Compound & Space group & Functional & Result \\
\hline
Tl3NdPm2Te6 & C2/m & r2SCAN+rVV10 & electron DOS mass m$_{de}$ 2.1 m_0; conduction-band effective DOS at 300 K 7.9e+19 per cm³; energy distance from the lowest conduction band to the next 0.25 eV; effective mass of holes 0.22 m_0; valence-band density-of-states effective mass 0.21 m_0; effective DOS N$_{v}$ (T = 300 K) 2.5e+18 per cm³ \\
Tl2Y2ZrSe6 & C2/m & r2SCAN+rVV10 & electron DOS mass m$_{de}$ 1.3 m_0; conduction-band effective DOS at 300 K 3.5e+19 per cm³; energy distance from the lowest conduction band to the next 0.18 eV; effective mass of holes 0.42 m_0; valence-band density-of-states effective mass 0.49 m_0; effective DOS N$_{v}$ (T = 300 K) 8.7e+18 per cm³ \\
triclinic Ba$_{2}$GaGdS$_{5}$ & P$\bar{1}$, triclinic & r2SCAN+rVV10 shifted to the HSE06 gap & long-wavelength limit of the optical refractive index n$_{∞}$ 2.26; clamped-ion dielectric permittivity ε(∞) 5.12; RI at 589 nm 2.36; double refraction at long wavelengths 0.051; birefringence at 589 nm 0.059; ν$_{d}$ 18 \\
rhombohedral Br$_{12}$K$_{6}$Mo & R$\bar{3}$, rhombohedral & r2SCAN+rVV10 & E above hull 143 meV per atom; E$_{coh}$ 2.86 eV/atom; D$_{calc}$ 2.71 g/cm³ \\